{"compound": "wurtzite AlN", "space_group": "P63mc, #186", "system": "substitutional Sb impurity at the N site (Sb_N), charge +3, spin 3/2, about C3v symmetry, nucleus: Sb with 4 Al at 2.54 to 2.55 Å, part of the defect and with the most spin", "method": "PBEsol on HSE06 geometries", "remark": "the ground state is unsure", "¹²¹Sb nuclear quadrupole coupling constant [MHz]": 60.5, "Voronoi spin population of the atom [electrons]": 1.191}